r2SCAN predicts that K1 Na1 O5 S2 [P2_1/m, No. 11] has a Voigt–Reuss–Hill shear modulus of 4.21 GPa, an aggregate Young's modulus Y (VRH) of 11.53 GPa, a highest Γ-point phonon frequency of the simulation cell of 1243 cm^-1, a polycrystalline Poisson's ratio ν (Hill average) of 0.370, a longitudinal sound speed in the polycrystalline material of 3.095 km/s and a polycrystalline transverse sound velocity of 1.407 km/s.